First-principles data

Within r2SCAN, C14 ScFe2 in P63/mmc is found to have a DOS at EF of 0.69 per eV per atom.
Within r2SCAN, hexagonal Ag6 Bi1 Sn1 in P-6m2, no. 187 is found to have a volume-specific absorption cross-section σ_abs/V of a small sphere in H₂O (400–700 nm) of 18 μm²/μm³ and a volume-specific absorption cross-section σ_abs/V of a small sphere in H₂O (700–1350 nm) of 2.9 μm²/μm³.
Within r2SCAN, tetragonal Ag1 As4 Ca2 Pd3 in P-4m2, no. 115 is found to have a volume-specific absorption cross-section σ_abs/V of a small sphere in H₂O (400–700 nm) of 28 μm²/μm³ and a volume-specific absorption cross-section σ_abs/V of a small sphere in H₂O (700–1350 nm) of 5.0 μm²/μm³.
Within r2SCAN+U, triclinic Ac5 O12 W2 in P1, no. 1 is found to have a shortest W–O distance of 1.90 Å and a shortest Ac–O distance of 2.51 Å.
Within r2SCAN, tetragonal Cu1 Pt2 Rh1 in P4/mmm, no. 123 is found to have an atomic volume of 14.0 A^3/atom.
monoclinic Ca1 F5 Fe1 in P2_1/c, no. 14 was studied in HSE06, where its calculated minimum vertical gap between the valence and conduction bands equals 5.11 eV.
Within HSE06, hexagonal Fe12 O19 Sr1 in P6_3/mmc, no. 194 is found to have a calculated band gap Eg of 2.65 eV. In experiments on it, the smallest direct gap is 1.7 eV.
triclinic C22H16N2O2 in P-1, no. 2 was studied in r2SCAN+rVV10 shifted to the HSE06 gap, where its principal refractive index at 589 nm (28° from a) equals 1.62, its 589 nm refractive index for polarization 33° off the c-axis equals 2.61 and its refractive index n at 22° from [010] (λ = 589 nm) equals 3.32.
monoclinic Pt2 Rh3 Ti4 in C2/m, no. 12 was studied in r2SCAN, where its real dielectric function ε1(633 nm) equals 7.2 and its ε″(633 nm) equals 28.
Pb3Si2B6O16 in P-1 was studied in r2SCAN, where its calculated minimum vertical gap between the valence and conduction bands equals 4.46 eV and its calculated band gap including spin-orbit coupling equals 3.95 eV.
Within HSE06, monoclinic C13H9BF2N2O in Cc, no. 9 is found to have a calculated minimum vertical gap between the valence and conduction bands of 2.34 eV and a calculated band gap including spin-orbit coupling of 2.34 eV.
Within r2SCAN+rVV10, tetragonal ordered Cd0.5Zn0.5Te in P-4m2, no. 115 is found to have an atomic volume of 31.2 A^3/atom.